First-principles data

When TaTiRu2(1 0 0) (Pmma) (film 4.4 angstroms in thickness) is calculated with MACE-MPA-0 (machine-learned potential), the surface formation energy is 2.0 J m-2.
When PdNiSi2(1 0 0) (P21) (film 13.6 angstroms in thickness) is calculated with DFT-PBEsol (remark: doubtful: it includes the strain energy of another functional's geometry), the surface formation energy is 1.2 J m-2.
We ran DFT (r2SCAN) on the (100) surface of TiNbGe2Si2 (C2) (6.4 Å film) (remark: doubtful: it includes the strain energy of another functional's geometry) and found that its surface formation energy is 1.8 J m-2.
When MgCd3O4(0 1 0) (Amm2) (film 4.3 angstroms in thickness) is calculated with DFT (r2SCAN), the surface formation energy is 2.3 J m-2.